Relaxed structures from a DFT study of an O vacancy near the interface of SiO2 on the polar faces of Al0.25Ga0.75N

They can include metastable forms and reference structures, such as a clean host or a free molecule. Learned potentials proposed many of the starting structures, and made any amorphous part.

A reaction's end (Al20Ga59H8N75O72Si33), relaxed in HSE06:
267
Lattice="11.4786 0 0 -0.4415 11.4701 0 0.8757 -0.6175 24.9292" pbc="T T T"
N 2.302 8.81 0.432
N 8.539 7.203 0.516
N 4.628 11.08 0.595
N 9.375 4.159 0.683
N 6.21 4.928 0.729
N 3.276 5.751 0.684
N 0.153 6.423 0.725
N 5.487 7.979 0.716
N 1.877 0.393 0.874
N 10.373 1.144 0.95
N 7.211 1.924 0.878
N 1.021 3.384 0.887
N 10.764 9.565 0.87
N 7.798 10.351 0.872
N 4.114 2.709 0.954
Ga 8.013 5.422 1.241
Ga 4.107 9.31 1.202
Ga 3.739 0.858 1.311
Al 5.002 6.211 1.344
Ga 1.906 7.027 1.274
Ga 10.318 7.71 1.261
Ga 7.263 8.54 1.347
Al 1.063 10.051 1.294
Ga 6.794 0.104 1.366
Ga 9.003 2.4 1.416
Ga 2.773 3.993 1.427
Ga 11.133 4.683 1.357
Al 0.597 1.649 1.471
Ga 5.894 3.198 1.485
Al 9.503 10.868 1.46
N 8.028 5.464 3.234
N 10.282 7.727 3.233
N 4.107 9.237 3.211
N 1.109 9.985 3.209
N 6.776 0.101 3.312
N 3.727 0.866 3.285
N 0.632 1.646 3.333
N 11.16 4.695 3.3
N 4.998 6.238 3.259
N 1.969 7.02 3.259
N 7.174 8.501 3.282
N 9.452 10.804 3.328
N 8.972 2.414 3.358
N 5.907 3.224 3.402
N 2.807 4.015 3.361
Ga 1.955 0.332 3.88
Ga 10.327 1.136 3.935
Ga 4.122 2.669 3.938
Ga 1.03 3.444 3.945
Ga 9.381 4.22 3.928
Al 6.311 4.995 3.908
Al 3.264 5.763 3.908
Ga 0.166 6.484 3.884
Ga 8.519 7.228 3.903
Al 5.426 8.001 3.857
Al 2.39 8.763 3.884
Ga 10.789 9.507 3.873
Ga 7.665 10.292 3.929
Ga 4.573 11.03 3.914
Ga 7.204 1.891 3.966
N 1.941 0.347 5.824
N 6.323 4.986 5.808
N 3.235 5.766 5.81
N 5.417 8.036 5.772
N 2.407 8.746 5.811
N 10.778 9.52 5.818
N 10.319 1.123 5.869
N 7.188 1.851 5.902
N 4.114 2.659 5.879
N 0.996 3.452 5.876
N 9.437 4.225 5.874
N 0.188 6.458 5.856
N 8.525 7.254 5.853
N 7.625 10.321 5.881
N 4.598 11.017 5.881
Ga 2.781 3.968 6.45
Al 1.93 6.99 6.421
Al 4.145 9.263 6.445
Ga 9.434 10.791 6.448
Al 6.764 0.098 6.48
Ga 3.701 0.851 6.473
Ga 0.619 1.631 6.467
Ga 8.979 2.407 6.454
Ga 5.894 3.2 6.481
Al 11.182 4.703 6.45
Ga 8.076 5.472 6.515
Ga 5.012 6.259 6.495
Ga 10.305 7.75 6.46
Ga 7.175 8.516 6.492
Ga 1.06 10.039 6.453
N 11.183 4.672 8.334
N 1.932 6.967 8.325
N 6.76 0.115 8.376
N 3.674 0.892 8.429
N 0.651 1.584 8.411
N 8.977 2.391 8.372
N 5.865 3.236 8.437
N 2.811 3.926 8.386
N 10.277 7.776 8.405
N 4.181 9.238 8.359
N 1.068 10.1 8.418
N 9.439 10.774 8.383
N 8.034 5.45 8.467
N 5.062 6.254 8.49
N 7.134 8.488 8.458
Al 4.117 2.683 8.934
Ga 0.118 6.467 8.932
Ga 2.385 8.768 8.907
Al 1.957 0.377 9.037
Ga 10.31 1.109 8.964
Ga 7.207 1.917 9.016
Ga 1.033 3.396 9.028
Ga 9.415 4.171 9.012
Ga 3.28 5.69 9.023
Ga 7.657 10.289 8.995
Ga 4.562 11.047 9.018
Al 6.32 4.958 9.131
Ga 8.513 7.245 9.1
Al 5.424 8.014 9.146
Ga 10.776 9.542 9.067
N 4.087 2.729 10.772
N 2.359 8.694 10.843
N 10.299 1.121 10.867
N 9.433 4.109 10.922
N 0.156 6.491 10.856
N 7.692 10.296 10.913
N 1.991 0.391 10.99
N 7.254 1.918 10.965
N 0.992 3.313 10.974
N 3.205 5.728 11.008
N 8.534 7.246 11.041
N 4.531 11.025 11.006
N 6.314 4.935 11.094
N 5.343 8.081 11.137
N 10.823 9.582 11.066
Al 1.877 6.958 11.159
Ga 6.793 0.116 11.514
Ga 3.802 1 11.482
Al 0.546 1.543 11.545
Al 9.022 2.373 11.541
Ga 11.197 4.676 11.513
Ga 1.17 10.053 11.539
Ga 9.431 10.837 11.529
Ga 5.821 3.083 11.57
Ga 2.748 3.896 11.639
Ga 8.161 5.41 11.657
Ga 10.331 7.741 11.73
Ga 7.218 8.546 11.677
Al 3.943 9.336 11.653
Ga 4.973 6.22 11.795
O 5.082 1.987 13.027
O 2.72 9.706 13.11
O 11.709 0.945 13.157
O 9.314 2.135 13.231
H 2.803 3.787 13.163
O 11.376 5.146 13.25
H 10.541 7.853 13.249
O 6.93 -0.071 13.284
O 8.691 5.251 13.374
O 7.521 8.922 13.445
O 4.979 6.056 13.624
O 9.076 11.043 13.715
Si 10.295 1.08 13.937
Si 7.493 10.413 14.03
Si 10.078 5.232 14.183
Si 5.206 2.256 14.639
O 3.275 7.68 14.68
Si 3.015 9.26 14.691
O 6.375 3.4 14.789
Si 4.147 6.34 14.972
O 4.391 10.029 14.957
O 3.726 2.688 15.13
O 10.167 3.995 15.214
O 3.01 5.204 15.231
O 10.085 6.539 15.175
O 10.632 1.451 15.47
O 5.605 1.003 15.564
O 6.925 10.478 15.555
O 1.159 3.221 15.678
Si 2.693 3.726 15.807
O 1.866 9.54 15.798
O 7.752 5.563 15.904
Si 5.381 10.909 15.876
Si 11.072 2.94 15.998
Si 7.126 4.048 16.078
O 5.055 6.538 16.343
Si 8.943 6.645 16.293
O 8.63 8.24 16.528
O 8.149 2.986 16.735
O 10.911 9.634 16.656
Si 0.964 9.368 17.148
O 5.944 4.237 17.173
O 2.99 3.761 17.373
Si 9.463 9.367 17.356
O 4.92 10.564 17.38
O 10.632 3.035 17.565
O 8.602 10.715 17.641
Si 5.598 5.733 17.678
O 9.464 6.159 17.747
O 1.08 7.906 17.887
Si 9.08 2.943 18.071
O 1.448 10.493 18.23
O 6.923 6.25 18.511
Si 3.128 4.58 18.733
O 4.39 5.601 18.733
O 8.889 1.566 18.869
O 1.824 5.513 18.948
Si 8.438 5.752 18.933
O 9.864 8.883 18.852
Si 4.947 10.989 18.939
Si 8.479 0.02 18.971
O 4.495 0.861 19.147
O 8.592 4.14 19.062
O 6.911 -0.087 19.208
Si 1.389 7.039 19.246
Si 1.695 -0.424 19.754
O 3.366 3.398 19.794
O 4.47 9.702 19.833
O 2.092 1.128 19.948
O 2.627 7.773 19.979
Si 3.559 1.824 20.074
Si 9.956 9.817 20.18
O 11.202 10.828 20.168
O 8.932 6.457 20.296
O 11.593 6.884 20.251
O 8.675 10.774 20.276
Si 3.274 9.049 20.724
O 2.15 10.209 20.808
Si 10.21 7.112 21.048
O 10.048 8.7 21.318
O 4.26 1.876 21.521
O 5.849 -0.183 22.104
O 3.605 8.543 22.254
Si 5.198 1.182 22.606
O 10.16 6.492 22.572
O 5.289 4.457 23.143
O 6.189 8.687 23.169
O 11.365 4.301 23.257
O 1.446 7.267 23.279
O 10.195 1.893 23.396
O 6.286 2.08 23.394
O 8.703 4.016 23.362
O 7.544 6.278 23.422
H 3.562 6.368 23.365
O 1.563 0.853 23.508
O 2.575 4.28 23.528
Ga 6.046 10.422 23.542
O 8.233 -0.518 23.612
H 5.138 6.617 23.552
Si 2.625 8.316 23.558
O 8.767 8.373 23.6
O 4.13 0.588 23.743
Ga 6.917 3.841 23.698
Ga 1.163 5.483 23.699
Si 9.065 6.804 23.709
O 1.991 9.824 23.671
O 10.366 10.359 23.652
Si 10.142 3.44 23.789
Si 3.967 5.022 23.814
Ga 11.302 0.605 23.898
Si 6.335 7.296 23.868
Si 2.71 -0.097 24.046
Si 8.891 9.898 24.038
H 8.074 1.281 24.784
H 1.951 2.804 24.791
H 11.576 9.045 24.781
H 5.104 2.126 24.869
